crystal	symmetry	case	method	elastic dipole P at charge +1, Fermi level at the valence band maximum, with P$_{ij}$ = P δ$_{ij}$ (positive for expansion of the host) [eV]
diamond cubic Si	Fd$\bar{3}$m	Tc$_{i}$, in its lowest form at each charge	HSE06	1.2